{"formula": "SiI3N(C(CH3)(NCH3))(CH3)* → SiI2N(C(CH3)(NCH3))(CH3)* + I* on the Ru/Si-terminated (110) surface of CsCl-type RuSi", "xc": "optB88-vdW//rev-vdW-DF2", "remark": "the same calculation in rev-vdW-DF2 missed its lab check", "apparent activation energy relative to the gas-phase reactant [eV]": -1.12}